Computed values

Q: What does HSE03 give for a nanosheet of TiZr₂S₆ (-1.2% in-plane uniaxial strain perpendicular to the shortest lattice vector)?
A: The calculated smallest direct gap is 1.220 eV.

Q: What does PBEsol+D3(BJ) give for LiCuS (F4̄3m, cubic) (P = 12 GPa)?
A: The calculated smallest direct gap is 1.650 eV.

Q: What does PBE0@PBE give for SnGeSi₂O₈ (Pmmm, orthorhombic) (biaxial ε_∥ = +3%, (001) plane)?
A: The calculated smallest direct gap is 3.933 eV.

Q: What does HSEsol give for Zr3TiS5Se3 (P3m1)?
A: The calculated smallest direct gap is 1.005 eV.